{"compound": "InGaAlN3", "space_group": "P3m1", "method": "LDA", "computed E_g [eV]": 0.7}
{"compound": "Tl9SbAs2S9", "space_group": "P3m1", "method": "GGA-PBE", "ρ_calc [g/cm³]": 6.393, "average nearest-neighbor distance [Å]": 2.648, "a-axis lattice constant [Å]": 9.856, "cell parameter along the c axis [Å]": 7.409, "mean separation ⟨d⟩ between arsenic and its 3 closest neighbors [Å]": 2.286, "mean separation ⟨d⟩ between antimony and its 3 closest neighbors [Å]": 2.463}
{"compound": "MoHfS4", "space_group": "P-6m2", "system": "Bi substituting for S (next to 3 Mo), 2.78% Bi", "method": "PBE+D3(BJ)", "a-axis lattice constant [Å]": 3.341, "cell parameter along the c axis [Å]": 11.99, "average distance from the dopant site to its 3 nearest neighbors [Å]": 2.890, "atomic volume change ΔΩ/Ω_0 [%]": 0.708}
{"compound": "HfSiO4(010)", "space_group": "Cmmm", "system": "13.1 Å film", "method": "HSE06@PBE", "electron affinity χ [eV]": 5.0}
{"compound": "La2O3", "space_group": "P-3m1", "system": "neutral interstitial La, under -1% of biaxial strain in the (0001) plane, 30-atom cell, La-rich", "method": "GGA-PBE", "remark": "doubtful: it includes the strain energy of another functional's geometry", "defect formation enthalpy ΔH_f [eV]": 6.5}
{"compound": "C54 TiSi2(010)", "system": "6.2 Å film", "method": "GGA-PBE", "γ_surf [J m⁻²]": 1.8}
{"compound": "MnRhP4", "space_group": "P2/m", "system": "neutral H interstitial, 24-atom cell", "method": "LDA", "largest displacement magnitude among host-lattice atoms [Å]": 0.104}
{"compound": "TaWMo", "space_group": "I4mm", "system": "Nb substitutional on Ta, 1 in 9", "method": "GGA-PBE", "density of electronic states g(E) within roughly 0.4 eV on either side of the Fermi level [states/eV per atom]": 0.455}
{"compound": "monoclinic InGaO3", "space_group": "C2/m", "measured": "band gap = 3.3 eV (β-Ga2O3 type, approximate)", "method": "PBE0@PBE", "computed E_g (direct) [eV]": 4.205}
{"compound": "LiAg", "space_group": "I41/amd", "method": "GGA-PBE", "formation energy [eV atom⁻¹]": -0.2}
{"compound": "PtTe(10-11)", "space_group": "R-3m", "system": "13.5 Å film", "method": "PET-MAD-S 1.6 (machine-learned potential)", "γ_surf [J m⁻²]": 0.8}
{"compound": "ordered In0.5Al0.5N(110)", "space_group": "I-42d", "system": "5.0 Å film", "method": "SevenNet-0+D3(BJ) (machine-learned potential)", "γ_surf [J m⁻²]": 2.0}
{"compound": "Si2CGe", "space_group": "P3m1", "method": "GGA-PBEsol", "density of electronic states g(E) within roughly 0.4 eV on either side of the Fermi level [states/eV per atom]": 0.219}
{"compound": "SnPtS4", "space_group": "P2/m", "system": "sheet, 1 layer", "method": "PBE+D3(BJ)", "ionization energy [eV]": 6.1}
{"compound": "SbSn2", "space_group": "P2", "method": "GGA-PBEsol", "average volume per atom [Å^3/atom]": 27}
{"compound": "NbWSi4", "system": "(100) film, about 8 Å thick ({001} on the underlying tetragonal axes), with Al for the outermost Si", "method": "GGA-PBEsol", "average nearest-neighbor distance [Å]": 2.608, "height difference Δz between the highest and lowest atoms [Å]": 6.668, "distance from a substituted site to the nearest host atom in the film [Å]": 2.627}